Simulation summary

Vanadium replacing Ti in cubic strontium titanium oxide (x_V = 25%) was studied in PBE, where its unit-cell parameter a equals 3.924 Å, its mean dopant–neighbour distance over the 6 closest atoms equals 1.935 Å and its volume change per atom equals -1.280 %.